compound & case & functional & remark & result \\
\hline
C at the Σ7 (321)[-111] symmetric tilt grain boundary in bcc Mo & area per solute atom of 0.93 nm² & GGA-PBEsol & only its sign in r2SCAN was checked against measurements & Rice-Wang change in the work of separation per solute atom (negative if embrittling) (solute at its most stable site on either fracture surface) 0.37 eV \\
bare Ru(0001) slab & acetylacetone (enol) adsorbed, 1.01 nm² of surface per supercell & transition-state theory on r2SCAN+rVV10 & - & Arrhenius activation energy of molecular desorption (250 °C) 2.20 eV; log10 of the prefactor of molecular desorption in s⁻¹ (250 °C) 20.0; log10 of the rate constant of molecular desorption in s⁻¹ (150 °C) -6.1; log10 of the rate constant of molecular desorption in s⁻¹ (250 °C) -1.1; log10 of the rate constant of molecular desorption in s⁻¹ (350 °C) 2.3; log10 of the rate constant of molecular desorption in s⁻¹ (450 °C) 4.7 \\
F-adsorbed RuAl(110) (θ = 4.0 F/nm², initially adsorbate-free surface) & reaction HF(g) → F(surface) + 1/2 H2(g), periodic surface cell, 1.00 nm² in area & RPBE//r2SCAN+rVV10 & r2SCAN+rVV10 missed its lab check; a rebuilt layer, which a real surface needn't reach; r2SCAN+rVV10's magnetism here may be an artefact & mean reaction energy (from zero up to this coverage) -0.73 eV \\
AlN & aluminum–nitrogen divacancy (VAl–VN), charge +1, spin 1/2, about C1 symmetry, nucleus: Al with 4 N at 1.87 to 1.89 Å, 1.88 Å from the atom with the most spin & DD-PBE0 on HSE06 geometries & - & quadrupole coupling eQVzz/h of ²⁷Al 3.53 MHz; net spin on the atom (in its Voronoi cell) 0.005 electrons \\
initially bare CoSi2(111), ending in a Si-Co-Si trilayer, after adsorbing 0.9 F per nm² & reaction HF(g) → F(surface) + 1/2 H2(g), periodic surface cell, 1.10 nm² in area & r2SCAN+rVV10 & not checked against measurements & mean reaction energy (from zero up to this coverage) -1.27 eV \\
MnCp2 adsorbed on hydroxylated α-Al2O3(0001), with 15.3 bridging OH per nm² & non-dissociative adsorption, θ = 0.73 nm⁻² & ωB97M-V//r2SCAN+rVV10 & not checked against measurements & adsorption energy (negative if bound) -0.81 eV \\
gaseous CF3OCHF2 & name: difluoromethyl trifluoromethyl ether & B2GP-PLYP-D3(BJ)//ωB97X-D3(BJ) & not checked against measurements & adiabatic electron affinity (the anion is in loosely held pieces) 0.58 eV; anion vertical detachment energy (the anion is in loosely held pieces) 5.83 eV \\
TiN(100) (clean surface) & butylamine adsorbed, 1.16 nm² of surface per supercell & rev-vdW-DF2//r2SCAN+rVV10 & not checked against measurements & molecular adsorption energy (negative if bound) -1.19 eV \\
NH bound to the Si-terminated (210) face of TiSi (unit cell with b < c < a) & - & rev-vdW-DF2 & - & net Bader charge on the adsorbate -1.32 e; work function change on adsorption (one adsorbate per 0.97 nm²) -0.29 eV; highest harmonic wavenumber of the adsorbate 3403 cm-1 \\
single F-for-O substitution in an amorphous oxide with cation composition In:Ga:Zn = 2:1:3 & oxygen position formerly bound to one gallium (1.87 Å) and three zinc atoms (1.97, 2.02, 2.20 Å) & DD-PBE0 & a learned potential made the glass; not checked against measurements; one site in one model; includes a lasting rearrangement of the glass & transition level below conduction band (+1/-1) -0.43 eV \\
a-In–Ga–Zn–O with cation ratio In:Ga:Zn = 2:2:1 & O atom (bonded to 4 In; 2.82 Å from the defect) at interstitial H (charge -1; as H on metal; nearest metals Zn at 1.6 Å, In at 2.0 Å, In at 3.3 Å, Ga at 3.4 Å and In at 3.6 Å) & LAK on r2SCAN geometries & such values missed their lab check; a learned potential made the glass; usually not the lowest form at this charge; includes a lasting rearrangement of the glass & quadrupole coupling C_Q of ¹⁷O 1.17 MHz \\
a-InGaZnO$_{4}$ at a low density of 5.53 g/cm³ & O atom (bonded to 3 Ga at 1.89 to 1.92 Å), defect-free, melt-quenched sample 4 & r²SCAN & such values missed their lab check; a learned potential made the glass & quadrupole coupling C_Q of ¹⁷O 5.44 MHz; field-gradient asymmetry η 0.22 \\
splitting of the free CBr⁺ molecular ion into a singly charged carbon cation and a neutral bromine atom & - & ωB97M-V//ωB97X-D3(BJ) & not checked against measurements & dissociation energy at 0 K 5.94 eV \\
In$_{2}$O$_{3}$(111) (bixbyite, Ia-3, fluorinated surface, 3.4 F/nm²) & top In atom (originally bonded to 3 O and 3 F) carrying 1 OCH3 (the surface has 1 F fewer), periodic surface cell, 1.78 nm² in area & r2SCAN+rVV10 & - & Bader charge of the In atom 2.00 e; total Bader charge of the ligands -0.64 e; outward displacement of the In atom 0.01 Å; length of the In atom's shortest bond to the surface 2.11 Å; number of the In atom's remaining bonds to the surface 5 \\
amorphous HfO2 with 6.7 OH per nm² & reaction Hf(NMe2)4 → HfC8H24N4(H)* (in which the surface's O-H bond parts, with what it took from the surface in brackets; Hf(NMe2)4 = tetrakis(dimethylamido)hafnium) at a full inhibitor layer of ethanethiol (bound by EtSH + OH* → C2H5S* + H2O; 3.3 per nm²), 1.19 nm² cell & optB88-vdW//r2SCAN+rVV10 & not checked against measurements; an unconfirmed saddle; one patch of a glass that a learned potential made & transition-state energy (relative to the separated reactants) -0.84 eV; activation barrier (from the adsorbed state) 0.17 eV; shift of the transition-state energy by the inhibitor (inhibited less uninhibited surface, each at its best site) 1.44 eV \\
gaseous AlH(NH3) & name: amminehydridoaluminium & r2SCAN-D4//ωB97X-D3(BJ) & not checked against measurements & vertical ionization energy 6.62 eV; adiabatic ionization energy 6.32 eV \\